Calculated properties

At the DFT-HSE06 level, the niobium–indium complex (Nb(Hf)–In(Hf)) in monoclinic HfO₂ [P2₁/c] (charge +1, spin 1/2, about C1 symmetry, nucleus: Hf with 7 O at 2.04 to 2.23 Å, 2.23 Å from the atom with the most spin) (remark: the isotropic part lacks core polarization) shows a Hf-177 isotropic HFCC of -14.5 MHz and a dipolar ¹⁷⁷Hf hyperfine coupling constant T (A∥ = a_iso + 2T) of -0.70 MHz.
At the RPBE//rev-vdW-DF2 level, the reaction TaCp2* → Ta(Cp)* + (Cp)* on N-terminated ε-TaN(10-11) (remark: only an estimate, as no saddle converged) shows an intrinsic activation energy of the surface step, from the adsorbed reactant of 1.12 eV.
At the TASK on r²SCAN geometries level, BP (F-43m) with Si on 1.56% of the B sites (6.7×10²⁰ cm⁻³) (periodic array of neutral dopants, at the undoped r2SCAN lattice, no spin-orbit coupling) (remark: not checked against measurements) shows a ΔE_VBM (doped minus undoped, host cores aligned) of -0.025 eV, a remaining spectral weight at the top of the valence band of 100 %, a Si share of the VB edge of 0.5 %, a CBM shift upon doping, with host-core alignment of -0.074 eV, a fraction of spectral weight preserved at the conduction band edge of 98 % and a CBM weight on Si of 1.9 %.
According to DFT-PBEsol, Fe/Ti(0001) (single adatom) (remark: the program warned about an electronic state; functionals disagree on its spin) has an adatom–Ti bond length (shortest) at the lowest-barrier diffusion transition state of 2.09 Å, an adatom height at the transition state of the easiest hop, relative to the clean surface's outermost atom of 1.45 Å and an abs(ms) of the adatom from Hirshfeld partitioning, saddle point of the lowest-barrier hop of 0.10 μ_B.
At the transition-state theory on r²SCAN+rVV10 level, a single Ni adatom at an A step (with a square microfacet) of Ag(111) (remark: this method missed its lab check on barriers; functionals disagree on its spin) shows a step-edge diffusion hop rate per path along the lower side of the step at 25 °C of 390000 s⁻¹, a step-edge diffusion hop rate per path along the lower side of the step at 100 °C of 1e+07 s⁻¹, a step-edge diffusion hop rate per path along the lower side of the step at 250 °C of 4.1e+08 s⁻¹ and a step-edge diffusion hop rate per path along the lower side of the step at 400 °C of 3.2e+09 s⁻¹.
At the binary-encounter-Bethe (BEB) theory on G0W0 levels//ωB97X-D3(BJ) level, gaseous Ru(OAc)3 (name: tris(acetato)ruthenium) (remark: not checked against measurements) shows a Maxwellian EII rate coefficient at kT_e = 2 eV of 5.9e-16 m³/s, a Maxwellian EII rate coefficient at kT_e = 3 eV of 4.9e-15 m³/s, a Maxwellian EII rate coefficient at kT_e = 5 eV of 3.3e-14 m³/s and a Maxwellian EII rate coefficient at kT_e = 10 eV of 1.8e-13 m³/s.
According to r²SCAN+rVV10//rev-vdW-DF2, HCO adsorbed on Ir(111) precovered with 2.5 Me-amd per nm² (1.61 nm² cell, Me-amd: N,N'-dimethylacetamidinate) (remark: the same calculation in rev-vdW-DF2 missed its lab check on clean surfaces) has a ΔE_form with CH₄, H₂O and H₂ gases as the energy reference of 1.22 eV.
According to DFT-r2SCAN, Mo transport along the (112̄1)/[11̄00] symmetric tilt grain boundary in hexagonal close-packed Ru (remark: this method missed its lab check) has a Mo_Ru–V_Ru pair migration barrier along [11̄00] of 1.50 eV and a Mo_Ru–V_Ru pair migration barrier along [112̄6̄] of 1.50 eV.